{"formula": "product complex of the gas-phase ligand exchange SiH3N(CH3)2 + Ga(CH3)3 → SiH2(CH3)(N(CH3)2) + GaH(CH3)2", "case": "2S+1 = 1", "xc": "r2SCAN-D4//ωB97X-D3(BJ)", "remark": "not checked against measurements", "enthalpy at 298 K relative to the separated reactants [kJ/mol]": -96.2}